NbBO4 (space group I41/amd) by evGW0 → theoretical energy band gap 4.59 eV
K2BeS2 (space group Ibam) by HSE → theoretical energy band gap 4.43 eV
Ga2SnGeS6 (space group Fdd2) by G0W0 with spin-orbit coupling → theoretical energy band gap 2.56 eV
TiBaOF4 (space group Pbcm) by GW (G0W0@HSE06) → theoretical energy band gap 6.64 eV
ordered Hg0.2Cd0.8S (space group R3m) by HSE06+D3 → theoretical energy band gap 1.58 eV
Zr2Hf2O (space group P-3) by r²SCAN → theoretical energy band gap 0.00 eV
In3AgP2Te2 (space group P-4m2) by HSE → theoretical energy band gap 0.73 eV
MgCa3Si2O8 (space group P2_1/c) by HSE → theoretical energy band gap 6.81 eV